GaCr3Se5 in C2/m / r²SCAN / m_h* along c: 0.85 m_0 / hole effective mass along a*: 1.7 m_0 / hole effective mass along the b axis: 3.1 m_0
Tl2PdBr2Cl2 in Cmmm / r2SCAN+rVV10 / m_h* along c: 0.41 m_0 / hole effective mass along the b axis: 0.51 m_0 / hole effective mass along the a axis: 0.90 m_0
C32H30S2 in P-1 / r2SCAN+rVV10 / effective hole mass m_h parallel to [1−10]: 2.3 m_0 / m*_h (17° off [11−1]): 36 m_0
C12H13F3N2O5 in P1 / r2SCAN+rVV10 / hole effective mass along the a axis: 4.8 m_0
KCe2Cl6 in C2/c / r2SCAN+U / m_h* along c: 7.9 m_0
Ti(IO3)4 in P-1 / r²SCAN / m*_h (2° off [111]): 1.6 m_0 / m*_h (5° off [01−1]): 3.1 m_0 / effective mass of holes at 21° to the bc-plane normal: 4.3 m_0
In6Br5Cl in Immm / r2SCAN+rVV10 / hole effective mass along the a axis: 0.27 m_0 / hole effective mass along the b axis: 0.27 m_0 / m_h* along c: 0.29 m_0
Tl2NdTbSe4 in P2/m / r2SCAN+rVV10 / hole effective mass m_h* normal to the (001) plane: 0.18 m_0 / hole effective mass along the b axis: 0.40 m_0 / hole effective mass along the a axis: 0.40 m_0